DFT results

DFT-LDA predicts that tetragonal InPtRhZr in I-4m2 has a density of electronic states g(E) within roughly 0.2 eV on either side of the Fermi level of 0.429 states/eV per atom and an average v_F of 2.284 10⁵ m/s. r²SCAN gives KAgTl2O2 in Cm (on the lattice of KNaTl2O2) a computed E_g of 0.9 eV. In experiments on CaNO2Ta (perovskite, Pnma), the band gap is 2.4 eV. HSE gives tetragonal CaNO₂Ta in I4/mcm a computed E_g of 2.3 eV. PET-MAD-S 1.6 (machine-learned potential) gives cubic AlLaYZn in F-43m a formation enthalpy of -0.4 eV per atom.